Simulation summary

[our DFT code (rVV10)] SiGeO4-LAU at T = 258 K and p = 3 bar, Kr/Ar mixture, 10% Kr: selectivity factor = 18.8
[VASP (PBE-TS)] AlPO4 with the CAN topology at 440 K and 3 bar, N2 containing 10% SF6: selectivity factor = 432
[our DFT code (rVV10)] LAU-type GaPO4 at 270 K and 1 bar, 10% Kr in Ar: selectivity factor = 14.3
[our DFT code (PBE-D4)] ATO-framework SiO2 at T = 313 K and P = 3.4 bar, N2 containing 10% CF4: selectivity factor = 23.4